DFT results

Compound, Symmetry, Case, Functional, Remark, Result, experiment
a-In–Ga–Zn–O with cation ratio In:Ga:Zn = 1:3:2, -, "O atom (bonded to 2 Ga and 1 Zn; 2.88 Å from the defect) at an O vacancy holding one H (charge +1; as H on metal; the missing O was bonded to 3 Ga; nearest metals Ga at 1.7 Å, Ga at 2.0 Å, Ga at 2.2 Å, Ga at 3.5 Å and Ga at 3.5 Å)", LAK on r²SCAN geometries, such values missed their lab check; a learned potential made the glass, quadrupole coupling C_Q of ¹⁷O 4.49 MHz, -
reaction Ru(C6H6)* + O* → Ru* + cyclo[CH(O)CHCHCHCHCH]* on Ru(10-15), -, -, optB88-vdW//rev-vdW-DF2, this method puts whole depositions too far uphill, reaction energy (each species adsorbed separately) 1.60 eV, -
gaseous GaMe(nPr), -, name: methyl(propyl)gallium, ωB97X-D3(BJ), -, shortest Ga-C distance (center to ligand) 1.995 Å; longest Ga-C distance (center to ligand) 2.003 Å; C-Ga-C angle 117 degrees, -
gas-phase dissociative electron attachment e⁻ + SiF2(NEtMe) → SiF(NEtMe)⁻ + F, -, -, CCSD(T)//ωB97X-D3(BJ), not checked against measurements, thermochemical threshold energy at 0 K 4.77 eV, -
amorphous HfO2 with 6.7×10¹⁴ OH/cm², -, "reaction Ru(tmm)(CO)3 → Ru(tmm)(CO)2* + CO (Ru(tmm)(CO)3 = tricarbonyl(trimethylenemethane)ruthenium) at a full inhibitor layer of ethanol (bound by EtOH + OH* → C2H5O* + H2O; 5.9 per nm²), less one molecule per cell,, 1.19 nm² cell, gas at 10 Pa", transition-state theory on optB88-vdW//r²SCAN+rVV10, not checked against measurements; one patch of a glass that a learned potential made; with estimated vibrations, Arrhenius activation energy of the reaction from the adsorbed state (250 °C) 2.27 eV; log10 of the rate constant of the reaction from the adsorbed state in s⁻¹ (250 °C) -8.7; log10 of the reverse rate constant in s⁻¹ (250 °C) 11.4; Arrhenius activation energy of desorption of the gaseous product (250 °C) 0.42 eV; log10 of the rate constant of desorption of the gaseous product in s⁻¹ (250 °C) 9.8; log10 of the reaction probability per collision (250 °C) -21.0, -
the reaction SiHN(C(CH3)(NCH3))(CH3)* → SiN(C(CH3)(NCH3))(CH3)* + H* on Si-terminated NiSi2(111), -, -, rev-vdW-DF2, this method missed its lab check, activation barrier from the adsorbed reactant 0.45 eV, -
diamond cubic silicon, #227, "Cr(Si) defect, charge -1, spin 3/2, about C3v symmetry, nucleus: Si with 4 Si at 2.36 Å, 5.95 Å from the atom with the most spin, mean of 6 alike", HSE, the isotropic part lacks core polarization, isotropic ²⁹Si hyperfine coupling a 4.02 MHz; axial ²⁹Si hyperfine coupling b (A∥ = a + 2b) 0.58 MHz, -
ScF3(100) at its fivefold site, -, "reaction Sc* + 3 F* + 3 HCOOH(g) → Sc vacancy + Sc(HCOO)3(g) + 3 HF(g) at a top Sc atom (originally bonded to 5 F), 1.62 nm² cell", RPBE//r²SCAN+rVV10, r2SCAN+rVV10 missed its lab check on which materials etch; the vacancy's form may be peculiar to r2SCAN+rVV10, overall reaction energy per atom removed 4.89 eV, -
bare Mo(110), -, "(dimethylamino)trimethylsilane adsorbed, 1.12 nm² cell, gas at 10 Pa", transition-state theory on r²SCAN+rVV10, -, "log10 of the equilibrium fractional coverage by the intact molecule, ignoring reactions (250 °C) -1.8", -
β-silicon nitride, -, "Ge(Si)–V(N) center, charge +1, on the N site with 3 Si at 1.73 to 1.74 Å, atom: N with 2 Si at 1.71 to 1.74 Å and 1 Ge at 1.89 Å, 1.9 Å from the defect", r²SCAN ΔSCF, such values missed their lab check, core-level N 1s binding-energy shift (relative to the same site in the perfect crystal) 0.08 eV; core-level N 1s binding-energy shift (relative to the mean over N's sites in the perfect crystal) 0.18 eV; initial-state part of the N 1s shift (relative to the same site in the perfect crystal) 0.45 eV; final-state (screening) part of the N 1s shift (relative to the same site in the perfect crystal) -0.37 eV, -
amorphous InGaZnO4 quenched at 3 K/ps, -, "Ga atom (bonded to 5 O and 1 H; to 5 O without the defect; 2.03 Å from the defect) at interstitial H (charge -1; as H on metal; nearest metals Zn at 1.8 Å, Zn at 2.0 Å, Ga at 2.0 Å, Ga at 2.8 Å and Zn at 3.1 Å)", r²SCAN, such values missed their lab check; a learned potential made the glass; usually not the lowest form at this charge, quadrupole coupling C_Q of ⁷¹Ga 13.0 MHz; field-gradient asymmetry η 0.40, -
ZnI2, I41/acd, -, RPBE//rev-vdW-DF2, on a k-mesh that can miss the band edges, computed band gap 2.82 eV, band gap = 4.75 eV
amorphous In-Ga-Zn oxide (In:Ga:Zn = 2:1:2), -, "O atom (bonded to 1 In, 1 Ga and 2 Zn; 2.48 Å from the defect) at an O vacancy holding one H (charge +1; as H on metal; the missing O was bonded to 2 In and 2 Zn; nearest metals Zn at 1.8 Å, Zn at 1.9 Å, In at 2.2 Å, In at 2.6 Å and Ga at 3.4 Å)", r²SCAN, "not checked against measurements; a learned potential made the glass; without the cell's charged background, about 0.2 eV higher per unit of positive charge; with the core hole its sign may differ", initial-state O 1s binding-energy shift (relative to its element's mean in the defect-free film) 0.59 eV; initial-state O 1s binding-energy shift (relative to the same atom without the defect) 0.23 eV, -
Cp adsorbed on Si-terminated NbSi2(10-12), -, -, r²SCAN+rVV10//rev-vdW-DF2, the same calculation in rev-vdW-DF2 missed its lab check, formation energy (against CH4(g) and H2(g)) 5.72 eV, -
gaseous GaF(NH2)⁻, -, "singlet, anion of: amidofluorogallium", ωB97X-D3(BJ), -, Hirshfeld charge on the Ga atom -0.16 e; Hirshfeld charge on the F atom -0.46 e; Hirshfeld charge on the amido ligand -0.39 e, -
Lu3Os, #62, "r2SCAN structure, axes c < a < b", PBEsol + Boltzmann transport with a constant mean free path, the same calculation in r2SCAN missed its lab check, apparent carrier density from the size of the mean Hall coefficient at 295 K 0.962 ×10²² cm⁻³; Hall mobility at 295 K per nm of mean free path 2.00 cm²/(V s), -